r²SCAN gives Ta3SiN (space group Cmcm) a bulk elastic modulus of 266 GPa.